First-principles data

DFT-PBEsol gives Sc2ZrAs2Se2 (space group Pmmm) a density of 5.299 g/cm³, a mean distance to the nearest neighbour of 2.669 Å, a lattice constant a of 5.335 Å, a lattice constant b of 5.353 Å, a lattice constant c of 5.365 Å and a mean distance from Se to its 4 nearest neighbours of 2.676 Å.

DFT-PBE predicts that Ti2PI (space group P-6m2) has a density of 5.572 g/cm³, a mean distance to the nearest neighbour of 2.605 Å, a lattice constant a of 3.510 Å, a lattice constant c of 7.085 Å and a mean distance from I to its 6 nearest neighbours of 2.891 Å.

DFT-PBE predicts that AlGaN2 (space group P-3m1) (2 + 2 superlattice) has a density of 4.761 g/cm³, a mean distance to the nearest neighbour of 1.914 Å, a lattice constant a of 3.315 Å, a lattice constant c of 9.144 Å, a mean distance from Al to its 5 nearest neighbours of 2.015 Å and a mean distance from Ga to its 5 nearest neighbours of 2.110 Å.

DFT-r2SCAN gives ThPSe (space group P4/nmm) a density of 8.072 g/cm³, a mean distance to the nearest neighbour of 2.963 Å, a lattice constant a of 4.090 Å, a lattice constant c of 8.411 Å and a mean distance from Se to its 5 nearest neighbours of 3.086 Å.

DFT-PBEsol gives Ga2Al2SiCO2 (space group P3m1) (superlattice period 2 + 2) a density of 4.019 g/cm³, a mean distance to the nearest neighbour of 1.998 Å, a lattice constant a of 3.172 Å, a lattice constant c of 25.18 Å, a mean distance from C to its 4 nearest neighbours of 1.901 Å and a mean distance from Si to its 4 nearest neighbours of 2.656 Å.

DFT-PBE predicts that ordered NiGe0.5Si0.5 (space group P2_1) has a density of 7.275 g/cm³, a mean distance to the nearest neighbour of 2.376 Å, a lattice constant a of 4.652 Å, a lattice constant b of 4.554 Å, a lattice constant c of 4.702 Å and a β of the conventional cell of 91.97 °.

DFT-PBEsol gives CdPbHg2Se4 (space group P3m1) (superlattice period 2 + 2) a density of 6.950 g/cm³, a mean distance to the nearest neighbour of 2.682 Å, a lattice constant a of 4.354 Å, a lattice constant c of 30.17 Å, a mean distance from Cd to its 4 nearest neighbours of 2.648 Å and a mean distance from Pb to its 4 nearest neighbours of 2.937 Å.

DFT-PBEsol predicts that ordered Ba0.5Sr0.5O2 (space group Amm2) (superlattice period 1 + 1) has a density of 4.181 g/cm³, a mean distance to the nearest neighbour of 1.837 Å, a lattice constant a of 5.051 Å, a lattice constant b of 5.712 Å, a lattice constant c of 7.954 Å and a mean distance from Sr to its 8 nearest neighbours of 2.607 Å.